{"compound": "ordered In0.5Al0.5Se", "space_group": "C2/c", "method": "HSE06 + SOC", "intrinsic S at room temperature (DOS scattering model) [uV/K]": -720, "intrinsic S at T = 600 K (DOS scattering model) [uV/K]": -400, "intrinsic S at T = 900 K (DOS scattering model) [uV/K]": -290}
{"compound": "Sr2YGaS5", "space_group": "Cmc2_1", "system": "at 600 K", "method": "r2SCAN", "cubic force at classical thermal amplitudes (% of harmonic)": 28, "four-phonon share of heat-carrying phonon scattering in per cent": 15, "percentage contribution of tunneling to thermal conductivity": 19}
{"compound": "Ga2Te2Se", "space_group": "Cc", "method": "r2SCAN+rVV10 and r2SCAN", "maximum longitudinal piezoelectric coefficient e33* [C m⁻²]": 0.27, "maximum longitudinal piezoelectric coefficient d33* [pC/N]": 4.9, "maximum shear piezoelectric coefficient d [pC/N]": 8.2, "abs(dh) [pC/N]": 4.4, "longitudinal piezoelectric g constant maximised over direction [mV m/N]": 40.9, "maximum thickness-mode electromechanical coupling coefficient k_t² [%]": 0.8}
{"compound": "Y4Zr3O12", "space_group": "P1", "method": "r2SCAN", "remark": "signs depend on the cell's orientation", "second-harmonic generation coefficient d31 [pm/V]": 0.34, "second-harmonic generation coefficient d14 [pm/V]": 0.12, "second-harmonic generation coefficient d32 [pm/V]": -0.07, "second-harmonic generation coefficient d12 [pm/V]": -0.02}